{"compound": "Cr2GeN", "space_group": "P63/mmc, No. 194", "method": "HSE", "calculated VBM–CBM gap [eV]": 0.00}
{"compound": "C10H14O4Pt", "space_group": "P-1, No. 2", "system": "-2.4% equibiaxial strain in (001)", "method": "r2SCAN+D3(BJ)", "calculated VBM–CBM gap [eV]": 2.52}